Simulation summary

Interstitial N in HfZrO4 (space group Pc) (net spin 0 μB at charge +1 and 1 μB at charge 0) was studied in DD-r²SCAN + one-dimensional multiphonon theory with HSE06 coupling (remark: a lower electronic state was found; one vibration describes it poorly; the host also self-traps holes; such values missed their lab check badly, and real capture can be far faster), where its σp (direct multiphonon, 300 K, q = 0) equals 6.2e-18 cm².

A Ga-site vacancy paired with a substitutional Te impurity at the P site in cubic GaP (charge -1, spin 1/2, about Cs symmetry, nucleus: Te with 3 Ga at 2.60 to 2.63 Å, part of the defect, 3.59 Å from the atom with the most spin) was studied in DD-PBE0 on HSE06 geometries (remark: rough, as it's sensitive to the k-mesh; the isotropic part lacks core polarization), where its ¹²⁵Te isotropic hyperfine coupling constant A_iso equals -37.3 MHz and its anisotropic ¹²⁵Te hyperfine constant b (A∥ = a + 2b) equals -14.8 MHz.

Within r²SCAN+rVV10, a bilayer of ZrSSe (S-Zr-Se from the bottom) in AbC CaB stacking (stacking sequence read from the bottom up, capital letters denote anions) (remark: not checked against measurements) is found to have an E_rel (reference: AbC AbC stacking) of 78.66 meV per unit cell, an interlayer distance between facing atomic planes of 3.634 Å and a ΔV (top vacuum − bottom vacuum) of -147.2 mV.

A vacancy of Si next to interstitial H in β-Si3N4 (space group P63/m) (net spin 0 μB at charge +1 and 1 μB at charge 0, in a metastable form at charge 0) was studied in r2SCAN (remark: the same atoms are lower as another defect; the spin is unsure; such energies were too low in their lab check), where its vertical luminescence energy for conduction-band electron capture, initial defect charge +1 equals 2.77 eV and its vertical photoionisation energy for hole release from charge state +1 equals 2.22 eV.

(2,4-dimethylpentadienyl)(ethylcyclopentadienyl)ruthenium adsorbed on bare θ-TaN(0001), ending in Ta (molecular adsorbate, areal density 1.12 nm⁻²) was studied in r²SCAN+rVV10 (remark: the program warned about an electronic state; partly dissociated, with a bond stretched by over 18%; the surface is metastable, as it has a lower form; at best metastable, as a reacted form is lower in r2SCAN+rVV10), where its largest change in Ru–C bond distance upon adsorption equals 2.027 Å, its largest change in C–H bond distance upon adsorption equals 0.146 Å and its maximum adsorption-induced C–C bond length change equals 0.103 Å.

SiH3SiH2 adsorbed on Mo(321) precovered with 6.3 Br per nm² (1.11 nm² cell) was studied in optB88-vdW//rev-vdW-DF2 (remark: the same calculation in rev-vdW-DF2 missed its lab check on clean surfaces; the layer rearranges into a higher form than its reference, and a lower one may exist), where its reaction energy of formation from gaseous SiH4 and gaseous H2 equals -1.18 eV.

A Zn atom (neighbours O at 1.91, 1.96, 2.04 and 2.05 Å; nearest metal Ga at 2.98 Å; 2.41 Å from the defect) at interstitial H (charge +1; as a hydroxyl; nearest metals Zn at 2.4 Å, Ga at 2.5 Å, In at 2.7 Å, Zn at 2.8 Å and Zn at 2.9 Å) in amorphous phase of In-Ga-Zn-O with 1:2:1 cation stoichiometry was studied in LAK ΔSCF on r²SCAN geometries (remark: not checked against measurements; a learned potential made the glass; without the cell's charged background, about 0.2 eV higher per unit of positive charge), where its Zn 2p chemical shift in binding energy, referenced to the average of all Zn sites in the defect-free film equals 0.97 eV.

Within HSE06, the H interstitial paired with a substitutional Ca impurity at the Al site in α-Al2O3 (space group R-3c, No. 167) (charge -1, spin 1/2, about C1 symmetry, nucleus: O with 3 Al at 1.84 to 1.92 Å, 1 H at 2.00 Å and 1 Ca at 2.29 Å, 2.0 Å from the atom with the most spin) (remark: this charge is never the stable one) is found to have an atomic p spin population ρp (PAW sphere) of 0.063 electrons.

Within r2SCAN, N on Ge's site next to Si on Ge's site in diamond-cubic Ge (space group Fd-3m) (in its lowest form at each charge) is found to have a P_min (q = 0), lowest principal value of the elastic dipole tensor Pij (P > 0 for expansion) of -15.1 eV, a second-largest principal component of the elastic dipole tensor for charge state 0 (positive if the defect expands the lattice) of -14.4 eV and a largest principal value of the elastic dipole tensor in charge state 0 (positive for lattice expansion) of 0.1 eV.

B bound to the Al vacancy in AlMo3 (space group Pm-3n, No. 223) was studied in RPBE on rescaled r²SCAN geometries (remark: not checked against measurements), where its log10 of the vacancy concentration per host atom required to trap 50% of the B at 100 °C equals -55.7, its log10 of the vacancy concentration per host atom required to trap 50% of the B at 400 °C equals -31.1 and its log10 of the vacancy concentration per host atom required to trap 50% of the B at 800 °C equals -19.8.

Within HSE06 on r²SCAN geometries, an In atom (bonded to 6 O; 3.64 Å from the defect) at an O vacancy holding one H (charge +1; as H on metal; the missing O was bonded to 1 In, 1 Ga and 1 Zn; nearest metals Ga at 1.8 Å, In at 2.1 Å, Zn at 2.3 Å, Ga at 3.1 Å and In at 3.7 Å) in amorphous In-Ga-Zn oxide (In:Ga:Zn = 3:2:1) (remark: such values missed their lab check, which had only other elements; a learned potential made the glass) is found to have a QCC C_Q for In-115 of -95 MHz.

Within RPBE, the (21-31) twin boundary in Mg-type Zr (remark: not checked against measurements; may depend on the cell's size; the boundary is a wide layer) is found to have a work of separation into two free surfaces of 2.56 J/m2.

Within r2SCAN, an O atom (bonded to 2 In and 1 Ga; 3.88 Å from the defect) at an O vacancy with one H 4.3 Å away (charge +1; as H on metal; the missing O was bonded to 2 In and 1 Ga; the metals nearest to the vacant site are Ga at 1.9 Å, In at 2.4 Å, In at 2.9 Å, Zn at 3.3 Å and Zn at 4.0 Å) in InGaZnO4 in a low-density amorphous state at 4.75 g/cm³ (remark: not checked against measurements; a learned potential made the glass; without the cell's charged background, about 0.2 eV higher per unit of positive charge; with the core hole its sign may differ) is found to have an initial-state O 1s binding energy relative to the average for oxygen in the defect-free film of 0.14 eV and an O 1s binding energy shift without final-state effects, relative to the same atom in the absence of the defect of 0.12 eV.

F on O's site next to Si on Hf's site in HfSiO4 (space group I41/amd) (charge 0, spin 1/2, about C1 symmetry, nucleus: O with 1 Si at 1.61 Å and 1 Hf at 2.04 Å, 2.49 Å from the atom with the most spin) was studied in r²SCAN on HSE06 geometries (remark: in a test radical the isotropic part was over 25% off the all-electron value), where its ¹⁷O hyperfine coupling (Axx + Ayy + Azz)/3 equals -30.6 MHz and its ¹⁷O anisotropic HFCC A_aniso (A∥ = A_iso + 2A_aniso) equals -5.88 MHz.

S on C's site next to vanadium (V, which isn't a vacancy) on Si's site in 4H-SiC (space group P63mc) (4H polytype, charge +3, C3v symmetry, atom: the defect's S, with 3 Si and 1 V as neighbours) was studied in r2SCAN, where its highest single-atom vibrational wavenumber with all other atoms frozen equals 401 cm-1, its ν̃_E (intermediate-stiffness axis, all other atoms fixed) equals 398 cm-1 and its Einstein wavenumber along the softest principal axis (all other atoms fixed) equals 351 cm-1.

Within optB88-vdW//rev-vdW-DF2, the reaction Hf(N(CH3)2)(NH2)(Cp)* → Hf(N(CH3)2)(Cp)* + NH2* on Hf/N-terminated HfN(100) (remark: the same calculation in rev-vdW-DF2 missed its lab check) is found to have an activation energy from the adsorbed reactant of 1.07 eV.